{"compound": "α-cristobalite SiO2(101) with 4.9 single silanols per nm²", "system": "reaction O-SiHCl2* + O → O-SiCl2* + OH (hydrogen abstraction by a radical; following O-H* + SiHCl3 → O-SiHCl2* + HCl; the grafted Si is bonded to one O of the surface), 1.63 nm² cell", "method": "r2SCAN+rVV10", "remark": "not checked against measurements", "reaction energy from separated reactants to separated products at the most favorable site found [eV]": -0.64}
{"compound": "monoclinic HfO2", "space_group": "P21/c", "system": "N on O's site next to Ta on Hf's site, charge +1, spin 1/2, on the O site with 3 Hf at a mean 2.08 Å, about C1 symmetry, nucleus: Hf with 6 O at 2.05 to 2.24 Å and 1 N at 2.16 Å, 2.16 Å from the atom with the most spin", "method": "DD-PBE0 on HSE06 geometries", "remark": "hardly checked against measurements for such a metal; this charge is never the stable one; the isotropic part lacks core polarization", "isotropic hyperfine coupling constant of ¹⁷⁷Hf [MHz]": -19.0, "¹⁷⁷Hf dipolar HFC A_dip (A∥ = A_iso + 2A_dip) [MHz]": 1.24}